Calculated properties

β-Si$_{3}$N$_{4}$ (P6$_{3}$/m, no. 176), started as P63 by SCAN (remark: doubtful: it includes the strain energy of another functional's geometry) => energy relative to the P63/m phase 0.03 meV per atom